First-principles data

La1 Rh4 Si6 in #187 | r²SCAN | net magnetic moment: 0.00 μB/atom
B1 F4 In1 in #216 | HSE06 | net magnetic moment: 0.00 μB/atom
O2 Te1 in #24 | r²SCAN | net magnetic moment: 0.00 μB/atom
NaCl-type LaP | HSE06 | net magnetic moment: 0.00 μB/atom
AcTe in P63/mmc | r²SCAN | net magnetic moment: 0.00 μB/atom
Cu3 Li3 Ni2 in #189 | r²SCAN | net magnetic moment: 0.00 μB/atom
As1 Cu1 Zn1 in #216 | HSE06 | net magnetic moment: 0.00 μB/atom
Hg5 Mg3 Zr1 in #160 | r2SCAN+rVV10 | net magnetic moment: 0.00 μB/atom
LiMgAg in I4mm | PBEsol | net magnetic moment: 0.00 μB/atom
Bi1 Na1 O2 in #166 | r²SCAN | net magnetic moment: 0.00 μB/atom
Ni1 Rh2 Si2 Y1 in #74 | r2SCAN+rVV10 | net magnetic moment: 0.00 μB/atom
RbTlTeO3 in P21/c | r2SCAN+rVV10 | net magnetic moment: 0.00 μB/atom